Computed values

Compound; Symmetry; Method; States at the Fermi level [per eV per atom]
TbIrSi3; I4mm, No. 107; r²SCAN; 0.25
La4RuRh; P21/c, No. 14; r²SCAN; 0.69
AgCrO4; Cmcm, No. 63; r²SCAN; 0.069
SrPd12; I4/mmm, No. 139; r²SCAN; 1.47